At the HISS level, Ba3Zn4Ge2 in C2/m shows a density of states within about 0.2 eV of the Fermi level of 0.457 states/eV per atom.
According to r²SCAN, a neutral Sb antisite on the Al site (next to 4 As) in ordered AlAs₀.₈Sb₀.₂ in No. 44 (30 atoms per supercell, pure elements as reference) has a formation energy of 2.9 eV.
According to r²SCAN, a freestanding sheet of S₅Se₅Sn₃Zr₂ in No. 8 (2-layer-thick film) has an ionization energy of 6.3 eV.
At the HSE06 level, Al₂C₂TaTi₃(11-20) in No. 156 (7.6 Å thick film) shows a calculated band gap of 0.0 eV.
At the r²SCAN level, a neutral missing Pd atom in AgAu₂Ca₄Pd in No. 166 (32 atoms per supercell, pure elements as reference) shows a formation energy of 1.2 eV.
According to MACE-MPA-0 (machine-learned potential), CoIr3In8 in P422 has a shear modulus (Hill average) of 40.22 GPa, a Young's modulus (Hill average) of 101.4 GPa, a highest zone-centre vibration of the computed cell of 173.1 cm⁻¹, an energy of mixing from IrIn2 and CoIn2 in the I4/mcm structure of -2.552 meV/atom, a Poisson's ratio (Hill average) of 0.260 and a longitudinal speed of sound in a polycrystal of 3.425 km/s.
When ZnSe (phase not stated) is measured, the ionisation energy is 6.82 eV (photothreshold). At the mBEEF level, the (010) surface of ZnSe in Pmmn (6.1 Å film) shows an ionization energy of 6.2 eV.
At the PET-OMat-S (machine-learned potential) level, Pd at the Co position (next to 1 Fe, 4 Sb and 3 Sc) in Co₂FeSb₂Sc in No. 31 (site fraction 1/8) shows a substitution energy of -0.6 eV.